First-principles data

Crystal	Symmetry	Case	Method	Remark	Result
cubic MoRu	Pm$\bar{3}$m	(110) slab, 8.8 Å thin film	r²SCAN+D3(BJ)-ATM	doubtful: the cells may differ in a second way, such as a distortion that only some of them made, so their differences needn't come from the stated change	mean density of states in a window of roughly ±0.2 eV centred on E$_F$ 1.086 states/eV per atom
fcc Ir	Fm-3m	(001) surface, 15.3 Å film	PBEsol	-	mean density of states in a window of roughly ±0.2 eV centred on E$_F$ 1.052 states/eV per atom
CdI2-type iron diiodide	-	sheet, 3 ML	LDA	-	mean density of states in a window of roughly ±0.2 eV centred on E$_F$ 1.301 states/eV per atom; spin polarisation in the vicinity of the Fermi level -94.94 %; largest atomic spin magnetic moment 3.383 μB
monoclinic HfTaSe$_4$	P2/m	sheet, 4 ML	PBEsol	doubtful: the k-mesh, or the interpolation on it, may be too coarse	mean density of states in a window of roughly ±0.2 eV centred on E$_F$ 0.389 states/eV per atom